First-principles data

rev-vdW-DF2 predicts that Al(N(CH3)2)3 adsorbed on Al-terminated θ-CuAl2(001) has a shortest bond from adsorbate Al to surface Al of 2.64 Å, a shortest bond from adsorbate N to surface Al of 2.01 Å, a longest Al-N bond length within the adsorbate of 1.98 Å and a longest C-N bond length within the adsorbate of 1.49 Å.
rev-vdW-DF2 gives Al(N(CH3)2)3I on the Al termination of Al3Ta(110) a shortest bond from adsorbate Al to surface Al of 3.06 Å, a shortest bond from adsorbate N to surface Al of 2.05 Å, a longest Al-N bond length within the adsorbate of 2.06 Å, a longest C-N bond length within the adsorbate of 1.50 Å and a Al-I bond length within the adsorbate of 2.65 Å.
rev-vdW-DF2 gives atomic Al adsorbed on Al/Sc-terminated Al3Sc(111) precovered with 9.5 C per nm² (simulation cell of 1.16 nm² in the surface plane) (remark: the surface itself rearranges; the layer rearranges into a lower form than its reference; may include a further rebuilding of the surface) a shortest bond from adsorbate Al to surface Al of 2.59 Å and a shortest bond from adsorbate Al to surface Sc of 3.43 Å.
rev-vdW-DF2 gives Al(N(CH3)2)3Cl adsorbed on Al-terminated γ-TiAl(110) a shortest bond from adsorbate Al to surface Al of 3.09 Å, a shortest bond from adsorbate N to surface Al of 2.05 Å, a longest Al-N bond length within the adsorbate of 2.01 Å, a longest C-N bond length within the adsorbate of 1.50 Å and a Al-Cl bond length within the adsorbate of 2.18 Å.